Q: What does PBEsol give for GeSi9 (I-4)?
A: The lowest zone-center optical phonon frequency (negative if imaginary) is 146.6 cm^-1, the average ε$_{∞}$ is 13.66, the mean κ$_{lat}$ (T = 300 K) is 44.97 W/mK, the κ$_{ph}$(300 K) perpendicular to the c axis is 44.84 W/mK, the lattice thermal conductivity κ$_{L}$ along c at 300 K is 45.23 W/mK and the Tr(κ$_{L}$)/3 at 300 K with zero isotopic mass variance is 48.19 W/mK.
In the lab, Si0.9Ge0.1 (alloy, Fd-3m) shows a thermal conductivity of 10 W/(m K) (323 K, approximate value, thin film).

Task: estimate the PET-OMat-S (machine-learned potential) result for Ag$_{9}$Cu (P4/mmm, no. 123).
Answer: lowest zone-center optical phonon frequency (negative if imaginary) 31.69 cm^-1

Q: What does PBEsol give for CoLi$_{7}$ (I4/mmm, no. 139)?
A: The lowest zone-center optical phonon frequency (negative if imaginary) is 134.6 cm^-1.

Q: What does SevenNet-l3i5 (machine-learned potential) give for V$_{6}$MoRh (Cmmm, no. 65)?
A: The lowest zone-center optical phonon frequency (negative if imaginary) is 83.87 cm^-1.

Q: What does r2SCAN+rVV10 give for TiSTe (P-3m1) (-3% biaxial strain in the (0001) plane)?
A: The lowest zone-center optical phonon frequency (negative if imaginary) is 33.01 cm^-1.

Q: What does PBEsol give for Ga$_{2}$Sc$_{2}$BN$_{5}$ (Imm2, no. 44) (in the Ga$_{2}$Al$_{2}$BN$_{5}$ lattice)?
A: The lowest zone-center optical phonon frequency (negative if imaginary) is -103.3 cm^-1.

Task: estimate the HSE06 result for Zr2Ir (I4/mcm) (+1.5% shear strain between [100] and [001]).
Answer: lowest zone-center optical phonon frequency (negative if imaginary) 87.16 cm^-1

Q: What does MACE-MPA-0 (machine-learned potential) give for TlScF$_{6}$ (R$\bar{3}$, no. 148) (remark: doubtful)?
A: The lowest zone-center optical phonon frequency (negative if imaginary) is 12.37 cm^-1.

Q: What does r2SCAN give for CuAlTe$_{2}$ (R3m, no. 160) (uniaxially strained by +4.5% along [1$\bar{1}$00])?
A: The lowest zone-center optical phonon frequency (negative if imaginary) is 42.11 cm^-1.

Task: estimate the MACE-MPA-0 (machine-learned potential) result for HgZn3Se2Te2 (R3m) (-1% uniaxial strain along [1-100]).
Answer: lowest zone-center optical phonon frequency (negative if imaginary) 24.42 cm^-1

Task: estimate the HSE06 result for Ti$_{2}$S (P6$_{3}$/mmc, no. 194) (in the Hf$_{2}$S lattice).
Answer: lowest zone-center optical phonon frequency (negative if imaginary) 102.5 cm^-1

Task: estimate the PBEsol result for TlSbF$_{6}$ (C2/m, no. 12) (biaxially strained by +0.5% in the (001) plane).
Answer: lowest zone-center optical phonon frequency (negative if imaginary) 22.30 cm^-1, average ε$_{∞}$ 2.255 and orientationally averaged refractive index in the long-wavelength limit 1.502

Q: What does SevenNet-l3i5+D3(BJ) (machine-learned potential) give for CaClI (C2/m, no. 12) (uniaxially strained by +3% along [001], zero transverse strain)?
A: The lowest zone-center optical phonon frequency (negative if imaginary) is 37.62 cm^-1.

Q: What does PBEsol give for MnInSn (I4mm, no. 107)?
A: The lowest zone-center optical phonon frequency (negative if imaginary) is 53.78 cm^-1.

Task: estimate the PBEsol result for SrAgSCl (P4/nmm, no. 129) (uniaxially strained by -1.2% along [001]).
Answer: lowest zone-center optical phonon frequency (negative if imaginary) 41.53 cm^-1

Q: What does PBEsol give for YNbO4 (Cmc21)?
A: The lowest zone-center optical phonon frequency (negative if imaginary) is 75.80 cm^-1, the average ε$_{∞}$ is 5.190 and the orientationally averaged refractive index in the long-wavelength limit is 2.278.

Task: estimate the PBEsol result for Ba2Cu2Cd2S5 (C2/m) (-1% uniaxial strain along [001]).
Answer: lowest zone-center optical phonon frequency (negative if imaginary) 36.38 cm^-1

Q: What does PBEsol give for AlBN$_{2}$ (R3m, no. 160) (uniaxially strained by -1.5% along [0001])?
A: The lowest zone-center optical phonon frequency (negative if imaginary) is 152.0 cm^-1, the mean κ$_{lat}$ (T = 300 K) is 42.61 W/mK, the κ$_{ph}$(300 K) perpendicular to the c axis is 45.67 W/mK and the Tr(κ$_{L}$)/3 at 300 K with zero isotopic mass variance is 43.30 W/mK.

Task: estimate the HSE06 result for NiAs-type AlAs (P63/mmc) (+2.4% biaxial strain in the (0001) plane).
Answer: lowest zone-center optical phonon frequency (negative if imaginary) 145.6 cm^-1

Task: estimate the r2SCAN+D3(BJ) result for PtO$_{2}$ (R$\bar{3}$m, no. 166).
Answer: lowest zone-center optical phonon frequency (negative if imaginary) 522.8 cm^-1

Q: What does PBEsol give for YCu$_{3}$Si$_{2}$ (Cmmm, no. 65)?
A: The lowest zone-center optical phonon frequency (negative if imaginary) is 107.7 cm^-1, the λ$_{e}$-ph is 0.310 and the electronic mean free path ℓ at 300 K is 11.54 nm.

Task: estimate the HSE06 result for MoPt2-type WPt$_{2}$ (uniaxially strained by -0.75% along [100]).
Answer: lowest zone-center optical phonon frequency (negative if imaginary) 114.0 cm^-1

Task: estimate the PBEsol result for CuGaTe2 (P-4m2).
Answer: lowest zone-center optical phonon frequency (negative if imaginary) 53.10 cm^-1

Task: estimate the vdW-DF-C09 result for Cs$_{2}$NaHgF$_{6}$ (Fm$\bar{3}$m, no. 225) (pressurized to 4 GPa).
Answer: lowest zone-center optical phonon frequency (negative if imaginary) 75.64 cm^-1